Simulation summary

According to r2SCAN meta-GGA, rhombohedral Y₂CI₂ (R3̄m, #166) has a calculated largest E_g near the Fermi energy of 0.808 eV and a calculated occupied-unoccupied gap of 0.808 eV. According to r2SCAN+rVV10, Ru substituting for W in scheelite-type BaWO4 (I41/a) (1 in 8) (remark: doubtful) has a calculated largest E_g near the Fermi energy of 1.715 eV.